Calculated properties

r2SCAN meta-GGA predicts that CsNaLi2Sn2S4 [Cm] (remark: without LO-TO splitting) has a highest optical phonon frequency at Γ of 468 1/cm.
HSE06 hybrid DFT gives HfZr2TiO8 [Pm] (+1% biaxial strain in the (001) plane) a theoretical electronic band gap of 4.99 eV.
DSH predicts that Ga2MoWO8F2 [P-4m2] (-1.6% uniaxial strain along [100]) has a theoretical electronic band gap of 6.76 eV.
HSE06 hybrid DFT predicts that TiPdAuIn [F-43m] (remark: without LO-TO splitting) has a highest optical phonon frequency at Γ of 180 1/cm.